{"formula": "Pt₅Sn₂", "sg": "#123", "xc": "optB86b-vdW", "V/N [Å^3/atom]": 17.7}